According to r²SCAN with HSE06 band edges, an O_F center in ThRb2F6 (P-62m, No. 189) (Wyckoff 3f, x = 0.22, y = 0, z = 0) has a number of unpaired spins in charge state +2 of 1, a number of unpaired spins in charge state +1 of 0.00, a number of unpaired spins in charge state 0 of 1 and a number of unpaired spins in charge state -1 of 0.00.

At the r²SCAN+rVV10 with HSE06 band edges level, a Sc_Mg center in AlMg2AgSe4 (I-42m, No. 121) (remark: further charges may be stable) shows a number of unpaired spins in charge state +1 of 0.00 and a number of unpaired spins in charge state 0 of 1.

At the r²SCAN with HSE06 band edges level, interstitial H in Cu4SnP10 (R3m) shows a number of unpaired spins in charge state +1 of 0.00, a number of unpaired spins in charge state 0 of 1 and a number of unpaired spins in charge state -1 of 0.00.

According to r²SCAN with HSE06 band edges, a V_O center in CaTa2O21P6 (C2/m, No. 12) (lattice site 4i, frac. coords [0.28, 0, 0.46]) (remark: further charges may be stable) has a number of unpaired spins in charge state +2 of 0.00 and a number of unpaired spins in charge state +1 of 1.

According to r²SCAN+rVV10 with HSE06 band edges, a N_Se center in beta-InSe has a number of unpaired spins in charge state 0 of 1 and a number of unpaired spins in charge state -1 of 0.00.

At the r²SCAN with HSE06 band edges level, a N_O center in brannerite-type V2ZnO6 (lattice site 4i, frac. coords [0.31, 0, 0.43]) (remark: further charges may be stable) shows a number of unpaired spins in charge state +3 of 0.00, a number of unpaired spins in charge state +2 of 1, a number of unpaired spins in charge state +1 of 0.00 and a number of unpaired spins in charge state -1 of 0.00.

At the r²SCAN+rVV10 with HSE06 band edges level, As on Se's site in AgInP2Se6 (P-31c) shows a number of unpaired spins in charge state 0 of 1 and a number of unpaired spins in charge state -1 of 0.00.

According to r²SCAN with HSE06 band edges, a P_i center in KSi2P3 (C2/c, No. 15) has a number of unpaired spins in charge state +1 of 0.00, a number of unpaired spins in charge state 0 of 1 and a number of unpaired spins in charge state -1 of 0.00.

According to r²SCAN with HSE06 band edges, La on Hg's site in MgHgSi2P4 (I-4) has a number of unpaired spins in charge state +1 of 0.00 and a number of unpaired spins in charge state 0 of 1.

According to r²SCAN with HSE06 band edges, a N_O center in CdSO4·H2O (P2_1/c, No. 14) (4e Wyckoff site, (x, y, z) = (0.28, 0.1, 0.23)) has a number of unpaired spins in charge state +1 of 0.00, a number of unpaired spins in charge state 0 of 1 and a number of unpaired spins in charge state -1 of 0.00.

According to r²SCAN with HSE06 band edges, a Sb_Se center in IrBiSe (P2_13, No. 198) has a number of unpaired spins in charge state 0 of 1 and a number of unpaired spins in charge state -1 of 0.00.

At the r²SCAN+rVV10 with HSE06 band edges level, a Fe_Mg center in BiMgSr2Sb (Cmc2_1, No. 36) shows a number of unpaired spins in charge state +1 of 5, a number of unpaired spins in charge state 0 of 4 and a number of unpaired spins in charge state -1 of 3.

According to r²SCAN with HSE06 band edges, a Ta_Ti center in TiZnF6 (R-3, No. 148) (remark: further charges may be stable; Its formation energy is below zero at every Fermi level, so either the crystal takes up this defect in bulk, or a competing phase that would limit it isn't listed) has a number of unpaired spins in charge state +1 of 0.00 and a number of unpaired spins in charge state 0 of 1.

According to r²SCAN with HSE06 band edges, an Ag_Zn center in GaZnAgS3 (Cm, No. 8) has a number of unpaired spins in charge state 0 of 1 and a number of unpaired spins in charge state -1 of 0.00.

At the r²SCAN with HSE06 band edges level, a K_Ba center in SrBa2TeO6 (R-3, No. 148) (remark: further charges may be stable) shows a number of unpaired spins in charge state 0 of 1 and a number of unpaired spins in charge state -1 of 0.00.

According to r²SCAN with HSE06 band edges, a C_O center in Rh2O3(II) (4c (0, 0.55, 0.25)) (remark: further charges may be stable) has a number of unpaired spins in charge state 0 of 0.00, a number of unpaired spins in charge state -1 of 1 and a number of unpaired spins in charge state -2 of 0.00.

According to r²SCAN+rVV10 with HSE06 band edges, Ni on Cd's site in HgCd2S3 (Cc) (site 4a at 0.5 0.08 0.5) has a number of unpaired spins in charge state +1 of 3 and a number of unpaired spins in charge state 0 of 2.

At the r²SCAN with HSE06 band edges level, a Mg_Ge center in olivine Mg2GeO4 (remark: further charges may be stable) shows a number of unpaired spins in charge state 0 of 2, a number of unpaired spins in charge state -1 of 1 and a number of unpaired spins in charge state -2 of 0.00.

According to r²SCAN with HSE06 band edges, an Y_i center in gamma-Y2Si2O7 (P2_1/c, No. 14) (remark: further charges may be stable) has a number of unpaired spins in charge state +3 of 0.00, a number of unpaired spins in charge state +2 of 1, a number of unpaired spins in charge state +1 of 0.00, a number of unpaired spins in charge state 0 of 1, a number of unpaired spins in charge state -2 of 1 and a number of unpaired spins in charge state -3 of 0.00.

At the r²SCAN with HSE06 band edges level, a La_Nb center in NbLaCa2O6 (R3, No. 146) (remark: further charges may be stable) shows a number of unpaired spins in charge state -1 of 1 and a number of unpaired spins in charge state -2 of 0.00.

At the r²SCAN with HSE06 band edges level, an O_i center in VYO4 (I4_1/amd, No. 141) shows a number of unpaired spins in charge state +2 of 0.00, a number of unpaired spins in charge state +1 of 1, a number of unpaired spins in charge state 0 of 0.00 and a number of unpaired spins in charge state -2 of 0.00.

At the r²SCAN with HSE06 band edges level, a Cl_O center in orthorhombic CaGe2O5 (on the 4g position, fractional coordinates 0.16, 0.06, 0) (remark: further charges may be stable) shows a number of unpaired spins in charge state +1 of 0.00 and a number of unpaired spins in charge state 0 of 1.

According to r²SCAN+rVV10 with HSE06 band edges, interstitial Cd in MgCd4Te5 (R3m) has a number of unpaired spins in charge state +2 of 0.00, a number of unpaired spins in charge state +1 of 1 and a number of unpaired spins in charge state 0 of 0.00.

According to r²SCAN with HSE06 band edges, a Be_i center in BeHgSe2 (I-42d, No. 122) has a number of unpaired spins in charge state +2 of 0.00, a number of unpaired spins in charge state +1 of 1 and a number of unpaired spins in charge state 0 of 0.00.

According to r²SCAN with HSE06 band edges, a F_O center in TiPt3Na4O8 (C2/m, No. 12) (8j, frac. coords. 0.04 0.26 0.32) has a number of unpaired spins in charge state +1 of 0.00, a number of unpaired spins in charge state 0 of 1 and a number of unpaired spins in charge state -1 of 0.00.

According to r²SCAN with HSE06 band edges, a Co_Sc center in thortveitite-type Sc2Si2O7 has a number of unpaired spins in charge state +3 of 1, a number of unpaired spins in charge state +2 of 2, a number of unpaired spins in charge state +1 of 5, a number of unpaired spins in charge state 0 of 4, a number of unpaired spins in charge state -1 of 3 and a number of unpaired spins in charge state -2 of 2.

According to r²SCAN with HSE06 band edges, a K_Ba center in MgCa2BaSi2O8 (P-3, No. 147) (remark: further charges may be stable) has a number of unpaired spins in charge state 0 of 1 and a number of unpaired spins in charge state -1 of 0.00.

At the r²SCAN with HSE06 band edges level, a Ba_K center in scheelite-type TcKO4 (I4_1/a, No. 88) (remark: further charges may be stable; Its formation energy is below zero at every Fermi level, so either the crystal takes up this defect in bulk, or a competing phase that would limit it isn't listed) shows a number of unpaired spins in charge state +1 of 0.00 and a number of unpaired spins in charge state 0 of 1.

According to r²SCAN with HSE06 band edges, a V_O center in SnSrTeO6 (P312, No. 149) (remark: further charges may be stable) has a number of unpaired spins in charge state +2 of 0.00, a number of unpaired spins in charge state +1 of 1 and a number of unpaired spins in charge state 0 of 0.00.

At the r²SCAN+rVV10 with HSE06 band edges level, a B_As center in K3BAs2 (C2/c, No. 15) shows a number of unpaired spins in charge state 0 of 2 and a number of unpaired spins in charge state -1 of 1.

According to r²SCAN+rVV10 with HSE06 band edges, a V_S center in PbS (Cmcm, No. 63) (remark: further charges may be stable) has a number of unpaired spins in charge state +2 of 0.00, a number of unpaired spins in charge state +1 of 1 and a number of unpaired spins in charge state 0 of 0.00.

At the r²SCAN with HSE06 band edges level, a Vac_Ba center in V2MgAg2BaO8 (P-3, No. 147) (remark: further charges may be stable) shows a number of unpaired spins in charge state -1 of 1 and a number of unpaired spins in charge state -2 of 0.00.